Formula  Case  Functional  Change in slab dipole per cell along the outward normal from before to after the step, once any volatile product has left [e Å]
α-cristobalite SiO2(101) with 4.9 single silanols per nm²  reaction O-H* + Mg(EtCp)2 → O-Mg(EtCp)* + EtCpH (first ligand exchange), 1.63 nm² cell  r2SCAN+rVV10  0.55